DFT results

Within r2SCAN, Ba2SrV2O8 in R-3m is found to have a V/N of 15.4 Å³ per atom. HfSeTe in P3m1 (at 6 GPa) was studied in r2SCAN+D3(BJ), where its lowest optical phonon frequency at Γ (imaginary shown as negative) equals 29.35 cm-1.